DFT-HSE06 run on beta-Ga2O3, pair made of a beryllium atom occupying a gallium lattice site and a chlorine atom occupying an oxygen lattice site, charge +1, spin 1/2, on the Ga site with 4 O at a mean 1.84 Å and the O site with 3 Ga at a mean 1.91 Å, about C1 symmetry, nucleus: Ga with 6 O at 1.91 to 2.10 Å, 2.1 Å from the atom with the most spin (remark: the isotropic part lacks core polarization) finished: ⁶⁹Ga A-tensor eigenvalue of least magnitude = -32.4 MHz, ⁶⁹Ga A-tensor eigenvalue of intermediate magnitude = -32.9 MHz, largest-magnitude principal value of the ⁶⁹Ga hyperfine tensor = -33.9 MHz
r2SCAN ΔSCF on HSE06 geometries run on amorphous La2O3 on amorphous HfO2, O atom (bonded to 4 La at 2.27 to 2.55 Å; 4.4 Å from the defect's centre; 5.0 Å into the amorphous La2O3 from the interface) at an O vacancy (charge 0; 3.5 Å into the amorphous La2O3 from the interface) in a stack (remark: atoms' shifts narrowly missed their lab check; one small model of the interface; includes a wider rearrangement of the stack; atoms move off their sites; the atoms were relaxed in a higher electronic state) finished: O 1s binding energy shift with respect to the same atom without the defect = 0.02 eV
DFT-r2SCAN run on NbAl3 (space group I4/mmm), D022 structure, in tension along [100], other stresses relaxed (remark: past the first instability in r2SCAN) finished: elastic strain energy per atom under a tensile strain of 15% = 204.9 meV atom⁻¹, elastic strain energy per atom under a tensile strain of 15.7% = 220.5 meV atom⁻¹, elastic strain energy per atom under a tensile strain of 16.2% = 233.6 meV atom⁻¹, elastic strain energy per atom under a tensile strain of 16.9% = 247.6 meV atom⁻¹, elastic strain energy per atom under a tensile strain of 17.5% = 260.2 meV atom⁻¹
PBEsol on HSE06 geometries run on zincblende GaAs, pair made of antisite gallium on the arsenic sublattice and an interstitial hydrogen atom, charge 0, spin 1/2, about Cs symmetry, nucleus: Ga with 3 As at 2.43 to 2.45 Å, 1 Ga at 2.57 Å and 1 H at 2.74 Å, 2.57 Å from the atom with the most spin (remark: the isotropic part lacks core polarization) finished: isotropic hyperfine parameter a(⁶⁹Ga) = 254 MHz, ⁶⁹Ga anisotropic hyperfine parameter b (A∥ = a + 2b) = 48.1 MHz
rev-vdW-DF2 run on amorphous Si3N4 surface carrying 4.3 × 10¹⁴ NH2/cm² and 4.3 × 10¹⁴ NH/cm², band of the antisymmetric N-H stretch of NH2 bonded to Si (the higher in wavenumber of 2 such; one mode per cell) at the reacting site before the step N-H* + SiMe3(NMe2) → N-SiMe3* + HNMe2, 1.2 nm² supercell (remark: one small patch, and a learned potential made the glass) finished: average bond length for the stretching mode = 1.020 Å
r2SCAN+rVV10//rev-vdW-DF2 run on the reaction SiBr2* → SiBr* + Br* on Si-terminated Mo5Si3(110) (remark: the same calculation in rev-vdW-DF2 missed its lab check) finished: transition-state energy relative to the adsorbed reactant = 0.65 eV, transition-state energy referenced to the vapour-phase reactant = -2.31 eV
r2SCAN on PBEsol geometries run on cubic Ir (space group Fm-3m), substitutional Mo on the Ir site at the 1/2⟨110⟩ 60° dislocation, dislocation with b = 1/2⟨110⟩ lying along ⟨110⟩ in the (111) slip plane, defect–image distance 8.1 Å along the line (remark: this method missed its lab check in other metals) finished: defect–dislocation interaction energy, with attraction counted as positive = 0.45 eV
rev-vdW-DF2 run on parallel bilayer PbBr2 (CdI2 prototype) in the laterally shifted AbC BcA stacking, stacking order: bottom → top, anions: uppercase (remark: not checked against measurements) finished: E_VBM − E_vac (top side) = -7.079 eV, CBM vs. vacuum (top surface) = -4.432 eV
r2SCAN with a full core hole run on amorphous In-Ga-Zn-O (In:Ga:Zn = 1:4:1), O atom (of a hydroxyl; neighbours Ga at 1.94 Å (which has 4 O), Zn at 2.04 Å (4 O); H at 0.970 Å; 0.97 Å from the defect) at interstitial H (charge +1; as a hydroxyl; nearest metals Ga at 2.5 Å, Zn at 2.5 Å, In at 3.0 Å, Ga at 3.4 Å and In at 3.4 Å), broadening of 1 eV, energy axis shifted so the ZnO peak matches experiment (remark: such values missed their lab check; a learned potential made the glass) finished: X-ray absorption onset E_onset at the O K edge (0.25 Mb criterion) = 533.91 eV, center of mass of the O K-edge XAS spectrum between 528 and 548 eV = 539.34 eV, location of the 1st of 2 maxima in the O K-edge absorption cross-section = 536.6 eV, O K-edge XAS peak position (peak 2 of 2) = 539.9 eV
PBEsol on r2SCAN geometries run on hydroxylated monoclinic HfO2(001), with 7.6 bridging OH per nm², then modified (OH replaced by Br: 0.9 per nm²), recoil ejection of HfBr from the surface, COM kick to HfBr along the outward normal, 6 Hf-O bonds to slab, group's Hf at depth 2.44 Å from topmost atom, A_cell = 1.06 nm², T = 0 K (remark: not checked against measurements) finished: energy required to fully detach neutral HfBr without re-optimisation of either fragment = 21.43 eV
HSE06 ΔSCF on r2SCAN+rVV10 geometries run on fully OH-functionalized Si(111), one OH per top-layer atom, O atom (in Cl2MoO2; bonded to Mo; accepting an H bond from O) of reacted MoO2Cl2 (split into Cl2MoO (on O) and O (on Si)), adsorbed at an areal density of 0.87/nm² (remark: its lab check passed, but had no case like this; an idealized termination; other products may be lower; less sure, as electrons probably drifted into a level that the hole pulls down) finished: O 1s BE (vs. E_vac of the adsorbate-free surface, one-point calibration to experiment) = 535.13 eV
HSE06//r2SCAN+rVV10 run on 4H polytype SiC(11-20), adsorbed S coverage 14.9 nm⁻² on the initially clean surface, reaction H2S(g) → S(surface) + H2(g), surface unit cell of 1.07 nm² (remark: r2SCAN+rVV10 missed its lab check on metals; a rebuilt layer, which a real surface needn't reach) finished: average reaction energy from zero to this coverage = -0.32 eV
r2SCAN+rVV10//rev-vdW-DF2 run on RhCl(CO)2* dissociation to Rh(CO)2* + Cl* on CH3/Rh(211) with 7.5 CH3 species/nm², 1.07 nm² surface supercell (remark: the same calculation in rev-vdW-DF2 missed its lab check on clean surfaces' barriers; the barrier may be too high, as the path starts above the reactants' lowest state; the saddle has no imaginary mode on a rigid slab; the slab's lower magnetic state isn't used) finished: transition-state energy referenced to the vapour-phase reactant = -2.20 eV
r2SCAN ΔSCF on HSE06 geometries run on pseudomorphic Si0.75Ge0.25/Si(001), Ge atom (bonded to 4 Si at 2.41 to 2.62 Å; 3.5 Å from the defect's centre; 6.4 Å into the Si0.75Ge0.25 from the other interface) at a Ge vacancy (charge -2; 7.6 Å into the Si0.75Ge0.25 from the interface) in a stack (remark: atoms' shifts narrowly missed their lab check; one small model of the interface) finished: Ge 2p binding energy shift with respect to the same atom without the defect = -0.85 eV
RPBE on rescaled r2SCAN geometries run on Ni3Si (space group Pm-3m), interstitial He, most stable site, He next to 3 Ni and 1 Si, He taken from He gas (remark: not checked against measurements) finished: solution energy E_sol excluding zero-point energy = 5.04 eV, ΔE_sol (with r2SCAN ZPE correction) = 5.14 eV
r2SCAN+rVV10 run on Y in place of Hf at the 180° domain wall on (010) in polar orthorhombic (Pca21) HfO2, with the tetragonal pattern reversed and the polar layers in register, which is locally Pbca, at -2% biaxial strain across the polar axis, charge -1, defect at (0, 0, 0) of the non-polar parent's cell, one defect per 52 Å² of wall (remark: not checked against measurements; uncorrected for its images' field, which can attract the wall) finished: defect–domain-wall binding energy (positive = attractive) = 0.034 eV, absolute value of the defect energy difference between the two domains = 0.000 eV